Calculated properties

With r2SCAN+U, we obtain for KAgNi2F6 [P4/mmm] a mean atomic spin moment of nickel including its induced spin density of 2 μ_B.
With r2SCAN+U, we obtain for CrHfTaO6 [P42nm] a mean atomic spin moment of chromium including its induced spin density of 3 μ_B.
Calculations on Cu1 Mn1 Ni1 O4 [No. 74] with DFT (r2SCAN) yield a mean atomic spin moment of copper including its induced spin density of 0.71 μ_B, a mean atomic spin moment of nickel including its induced spin density of 1.77 μ_B and a mean atomic spin moment of manganese including its induced spin density of 2.91 μ_B.
Calculations on molybdenum trifluoride [No. 221] with r2SCAN+U yield a mean atomic spin moment of molybdenum including its induced spin density of 3 μ_B.